Within MACE-MPA-0 (machine-learned potential), the (100) face of La2Cu2Ga in Immm (film thickness 8.6 Å) is found to have a γ_surf of 0.91 J/m^2.
Within PBEsol, the (010) face of La6SbBi5 in C2/m (film thickness 20.8 Å) is found to have a γ_surf of 0.96 J/m^2.